Computed values

With r2SCAN+U, we obtain for Fr2PuO2Br4 (space group P21/c) a Pu magnetic moment of 1.66 μ_B and an O magnetic moment of -0.11 μ_B.